DFT results

gas-phase ligand exchange Sc(Me-amd)Cp2 + SiH3N(CH3)2 → Sc(N(CH3)2)Cp2 + SiH3N(C(CH3)(NCH3))(CH3), Me-amd: N,N'-dimethylacetamidinate; ωB97X-D3(BJ); TS entropy at 298 K and 1 bar relative to separated reactants (singlet pathway, step 2 of 2) -243.5 J/(mol K); ZPE correction to the TS enthalpy relative to the isolated reactants (singlet surface, step 2 of 2) 12.1 kJ mol⁻¹
gas-phase ligand exchange Sc(MeCp)3 + Al(CH3)3 → Sc(MeCp)2(CH3) + Al(MeCp)(CH3)2; ωB97X-D3(BJ); TS entropy at 298 K and 1 bar relative to separated reactants (singlet pathway, step 1 of 2) -195.9 J/(mol K); ZPE correction to the TS enthalpy relative to the isolated reactants (singlet surface, step 1 of 2) 8.1 kJ mol⁻¹
gas-phase protolysis Ru(dmpd)2 + HI → Ru(dmpd)I + Hdmpd, Hdmpd: 2,4-dimethyl-1,3-pentadiene, dmpd: 2,4-dimethylpentadienyl; ωB97X-D3(BJ); TS entropy at 298 K and 1 bar relative to separated reactants (singlet pathway, step 1 of 2) -150.5 J/(mol K); ZPE correction to the TS enthalpy relative to the isolated reactants (singlet surface, step 1 of 2) 4.5 kJ mol⁻¹